Computed values

CaMg₂Pt₃ (P4/mmm, no. 123) by r2SCAN+SOC => average volume per atom 16.9 Å³/atom
NaLiSnF₆ (P312, no. 149) by DFT-r2SCAN => average volume per atom 12.0 Å³/atom
MgZn4O5 (C2/m) by DFT-r2SCAN => average volume per atom 9.6 Å³/atom
ZrTiN₂ (Pmmn, no. 59) by DFT-PBEsol => average volume per atom 10.6 Å³/atom
YZnGa₃ (I4mm, no. 107) by vdW-DF3-opt1 => average volume per atom 18.2 Å³/atom
Ru₇Rh (P6̄m2, no. 187) by PET-OMAD-S (machine-learned potential) => average volume per atom 13.3 Å³/atom
WPt₄Al₃ (P4/mmm, no. 123) by r2SCAN+SOC => average volume per atom 14.5 Å³/atom
Ba2PbF6 (Immm), -0.8% biaxial strain in the (010) plane by r2SCAN+SOC => average volume per atom 18.8 Å³/atom
In4GaP2Sb3 (R3m), +2.4% biaxial strain in the (0001) plane by DFT-PBEsol => average volume per atom 30.6 Å³/atom
Ti₃CuAl₂ (P4/mmm, no. 123) by DFT-PBEsol => average volume per atom 15.1 Å³/atom
4H-SnS₂ (P6₃mc, no. 186), pressurized to 6 GPa by r2SCAN+D3(BJ) => average volume per atom 20.3 Å³/atom
KAu₂P₂ (I4/mmm, no. 139) by BEEF-vdW => average volume per atom 21.0 Å³/atom
CaPtGeSi₂ (I4mm, no. 107) by HISS => average volume per atom 18.1 Å³/atom
Mg₄GeSe₅ (I4/m, no. 87) by DFT (LDA) => average volume per atom 20.1 Å³/atom
Ga₂Al₃PN₄ (R3m, no. 160) by DFT-r2SCAN => average volume per atom 12.4 Å³/atom
BaSr₃O₈ (Imm2, no. 44) by DFT-HSE06 => average volume per atom 18.3 Å³/atom